LDA run on InB₃N₄ in P6̄m2 finished: formation energy = 0.4 eV/atom
SevenNet-0+D3(BJ) (machine-learned potential) run on ZrGeSi₂O₈ in Cmm2 finished: formation energy = -2.5 eV/atom
revPBE+D3(BJ) run on ordered Ga₀.₂Al₀.₈As₀.₈Sb₀.₂ in R3m (remark: doubtful: it includes the strain energy of another functional's geometry) finished: formation energy = -0.3 eV/atom
PBEsol run on Ga₅AlAs₆ in Pmm2 finished: formation energy = -0.3 eV/atom
PBEsol run on CaGe4S5 in I4/mmm finished: formation energy = -0.6 eV/atom
PBE+D3(BJ) run on ordered GaP₀.₂₅As₀.₇₅ in Cm finished: formation energy = -0.3 eV/atom
r2SCAN+rVV10 run on Fe₉PtNi₂ in P4/mmm (remark: doubtful: it includes the strain energy of another functional's geometry) finished: formation energy = -0.1 eV/atom
PBE run on BiScO3 in R3m finished: formation energy = -2.3 eV/atom
r2SCAN run on ordered Zn₂Sn₀.₅Si₀.₅O₄ in I4̄ finished: formation energy = -1.9 eV/atom
LDA run on HfSi₅N₈ in I4̄ finished: formation energy = -1.3 eV/atom
AM05 run on PbSi2Ge3 in I-4m2 finished: formation energy = 0.2 eV/atom
PBE run on Ta₃VSe₁₆I₂ in F222 (remark: doubtful: it includes the strain energy of another functional's geometry) finished: formation energy = -0.5 eV/atom
PBEsol run on SnSi4C5 in R3m finished: formation energy = 0.0 eV/atom
PBE run on CdCuSSe in Pmm2 finished: formation energy = -0.3 eV/atom
r2SCAN run on Y₃Sc₂InN₆ in P3m1 finished: formation energy = -1.7 eV/atom
PBE run on ordered Hf₀.₅Zr₀.₅SiO₄ in I4̄m2 (remark: doubtful: it includes the strain energy of another functional's geometry) finished: formation energy = -3.2 eV/atom
rev-vdW-DF2 run on ordered CdSe₀.₅S₀.₅, two-dimensional (2D) nanosheet (remark: doubtful: it includes the strain energy of another functional's geometry) finished: formation energy = -0.3 eV/atom
PET-OMAD-S (machine-learned potential) run on YTaB₄ in Pmmm finished: formation energy = -0.7 eV/atom
r2SCAN run on AuAg₂PdIn in R3m finished: formation energy = -0.1 eV/atom
PET-OMat-S (machine-learned potential) run on Cr3SiP in P-421m finished: formation energy = 0.1 eV/atom
rev-vdW-DF2 run on ordered CrSe₀.₅Te₀.₅ in P4mm finished: formation energy = -0.1 eV/atom
PBE+rVV10L run on ordered InAs₀.₅Sb₀.₅ in P4mm, Pmm2 starting configuration finished: formation energy = 0.0 eV/atom
PBE run on RuRhNi₂Al₄ in R3̄m finished: formation energy = -0.7 eV/atom
rSCAN run on TaWSe₄ in P3̄m1 (remark: doubtful: it includes the strain energy of another functional's geometry) finished: formation energy = -0.8 eV/atom
r2SCAN run on LiAuB₂C₂ in P3̄m1 (remark: doubtful: it includes the strain energy of another functional's geometry) finished: formation energy = 0.0 eV/atom
PBEsol run on InNaO in P4/mmm finished: formation energy = -1.0 eV/atom
PBE run on Mn₄Al₃C₂ in P4/mmm finished: formation energy = -0.1 eV/atom
PBE run on SnHfSi2O8 in Imm2 (remark: doubtful: it includes the strain energy of another functional's geometry) finished: formation energy = -2.5 eV/atom
r2SCAN run on GaAlAsSb in P3m1 (remark: doubtful: it includes the strain energy of another functional's geometry) finished: formation energy = -0.3 eV/atom
PBE run on TiHI in P6₃/mmc finished: formation energy = -0.1 eV/atom
PBE run on HfSnO₄ in C2/m finished: formation energy = -2.5 eV/atom
WC run on HgZn₅SeTe₅ in P3m1 (remark: doubtful: it includes the strain energy of another functional's geometry) finished: formation energy = -0.4 eV/atom